First-principles data

We ran PBEsol on r2SCAN geometries on Bi solute in nickel monoaluminide (#221) (chemical potentials bounded by the elemental phases or spontaneous vacancy formation, competing compounds not considered) (remark: the same calculation in r2SCAN missed its lab check; may not be converged with the cell's size; this route is in doubt) and found that its equilibrium Ea for Ni-vacancy-assisted diffusion from the ground-state site, Ni-rich is 6.08 eV and its equilibrium activation energy Q for diffusion via Ni vacancies in the Al-rich limit, measured from its lowest-energy site is 2.73 eV.
When dissolved Sn in Ni2Si (Pnma) (rich limits set by the pure elements or spontaneous vacancies, ignoring other compounds) is calculated with optB86b-vdW on r2SCAN geometries (remark: the same calculation in r2SCAN missed its lab check; this route is in doubt), the equilibrium Ea for Ni-vacancy-assisted diffusion from the ground-state site, Ni-rich is 5.40 eV and the equilibrium activation energy Q for diffusion via Ni vacancies in the Si-rich limit, measured from its lowest-energy site is 2.18 eV.
We ran PBEsol on r2SCAN geometries on Fe solute in nickel disilicide (#225) (chemical potentials bounded by the elemental phases or spontaneous vacancy formation, competing compounds not considered) (remark: the same calculation in r2SCAN missed its lab check) and found that its equilibrium Ea for Ni-vacancy-assisted diffusion from the ground-state site, Ni-rich is 6.90 eV and its equilibrium activation energy Q for diffusion via Ni vacancies in the Si-rich limit, measured from its lowest-energy site is 5.55 eV.
We ran DFT (r2SCAN) on dissolved Zr in Ni2Al3 (P-3m1) (rich limits set by the pure elements or spontaneous vacancies, ignoring other compounds) (remark: this method missed its lab check; this route is in doubt) and found that its equilibrium Ea for Ni-vacancy-assisted diffusion from the ground-state site, Ni-rich is 6.82 eV, its equilibrium activation energy Q for diffusion via Al vacancies in the Ni-rich limit, measured from its lowest-energy site is 2.75 eV, its equilibrium activation energy Q for diffusion via Ni vacancies in the Al-rich limit, measured from its lowest-energy site is 2.58 eV and its equilibrium Ea for Al-vacancy-assisted diffusion from the ground-state site, Al-rich is 3.84 eV.
When Cd solute in trinickel silicide (#221) (chemical potentials bounded by the elemental phases or spontaneous vacancy formation, competing compounds not considered) is calculated with RPBE on r2SCAN geometries (remark: the same calculation in r2SCAN missed its lab check; this route is in doubt), the equilibrium Ea for Ni-vacancy-assisted diffusion from the ground-state site, Ni-rich is 3.22 eV and the equilibrium activation energy Q for diffusion via Ni vacancies in the Si-rich limit, measured from its lowest-energy site is 1.53 eV.